Simulation summary

Crystal  Space group  System  Theory  Result
Pd₆ZnIn₅  C2/m, monoclinic  (010) facet, 6.8 Å film  r2SCAN meta-GGA  mean NN distance 2.697 angstrom; height difference between the highest and lowest nuclei in the film 4.803 angstrom; shortest interatomic distance 2.583 angstrom
SrPb₂O₂Cl₂  C2/m, monoclinic  ultrathin sheet, 3 layers  r²SCAN+rVV10  mean NN distance 2.455 angstrom; separation of the outermost nuclei along the surface normal 16.76 angstrom; average interlayer spacing 6.415 angstrom
ordered Hf₀.₆Zr₀.₄Se₂  C2/m, monoclinic  ultrathin sheet, 1 layer  HSE06+D3  mean NN distance 2.668 angstrom; separation of the outermost nuclei along the surface normal 3.144 angstrom; cell parameter a 3.762 angstrom; b-axis lattice constant 32.53 angstrom
Zr₄TiIn₃  I4/mmm, tetragonal  (100) facet, 10.8 Å film  r2SCAN meta-GGA  mean NN distance 3.027 angstrom; height difference between the highest and lowest nuclei in the film 8.947 angstrom; shortest interatomic distance 2.908 angstrom
Cu₂AlTeSe₂  Cmc2₁, orthorhombic  (100) facet, 11.8 Å film  r2SCAN meta-GGA  mean NN distance 2.384 angstrom; height difference between the highest and lowest nuclei in the film 10.24 angstrom; shortest interatomic distance 2.304 angstrom
HfPd₃  R3̄m, rhombohedral  (0001) facet, 18.3 Å film  r2SCAN meta-GGA  mean NN distance 2.746 angstrom; height difference between the highest and lowest nuclei in the film 16.14 angstrom
Pt  Fm-3m  (311) surface, 7.1 Å film  r2SCAN meta-GGA  mean NN distance 2.669 angstrom; height difference between the highest and lowest nuclei in the film 5.534 angstrom; shortest interatomic distance 2.643 angstrom
Nb₅Ga₃  I4/mcm, tetragonal  (101) facet, 4.5 Å film  r2SCAN meta-GGA  mean NN distance 2.622 angstrom; height difference between the highest and lowest nuclei in the film 2.754 angstrom; shortest interatomic distance 2.437 angstrom
ZrTiN  C2/m, monoclinic  (010) facet, 6.3 Å film  r2SCAN meta-GGA  mean NN distance 2.034 angstrom; height difference between the highest and lowest nuclei in the film 4.700 angstrom; shortest interatomic distance 1.924 angstrom
Ni₈ZnSi₂  Immm, orthorhombic  (001) facet, 5.3 Å film  r2SCAN meta-GGA  mean NN distance 2.321 angstrom; height difference between the highest and lowest nuclei in the film 3.818 angstrom; shortest interatomic distance 2.258 angstrom
SrYAuSe₃  -  film, in (010) orientation,, about 8 Å thick (on the ordered crystal's own axes), with Te for the outermost Se  GGA-PBEsol  mean NN distance 2.714 angstrom; separation of the outermost nuclei along the surface normal 7.668 angstrom; d_NN between a substituted site and the rest of the film 2.867 angstrom
Ir₃Ni  -  film, in (100) orientation,, about 8 Å thick, with Ru for the outermost Ir  GGA-PBEsol  mean NN distance 2.527 angstrom; separation of the outermost nuclei along the surface normal 5.474 angstrom; d_NN between a substituted site and the rest of the film 2.532 angstrom